Computed values

compound & space group & functional & density of states within about 0.4 eV of the Fermi level [states/eV per atom] & energy of mixing from CaMgLa4S6 and CaMgLa4Se6 in the P2/m structure [meV/atom] \\
\hline
CaLa$_{4}$MgS$_{3}$Se$_{3}$ & #10 & DFT-PBEsol & 0.383 & 23.88 \\